{"formula": "titanium nitride (TiN)", "sg": "Fm-3m", "case": "Co replacing Ti at the peak of the γ-surface path for a 1/2[1-10] displacement on (110)", "xc": "PBEsol on r²SCAN geometries", "remark": "not checked against measurements", "E_seg at the site nearest the fault plane, negative for binding [eV]": -0.759}